Calculated properties

At the DFT (r2SCAN) level, an In atom (neighbours O at 2.06, 2.10, 2.16, 2.28 and 2.29 Å; H at 1.95 Å; nearest metal Ga at 2.99 Å; 1.95 Å from the defect) at an O vacancy holding one H (charge +1; as H on metal; the missing O was bonded to 3 In and 1 Zn; nearest metals In at 2.1 Å, In at 2.1 Å, In at 2.5 Å, Zn at 2.7 Å and Ga at 3.1 Å) in amorphous InGaZnO4 (cooled at 3 K/ps) (remark: not checked against measurements; a learned potential made the glass; without the cell's charged background, about 0.2 eV higher per unit of positive charge; with the core hole its sign may differ) shows an initial-state In 1s core-level binding energy shift relative to the In average in the defect-free film of -0.14 eV and an initial-state In 1s core-level binding energy shift relative to the same atom in the defect-free structure of 0.35 eV.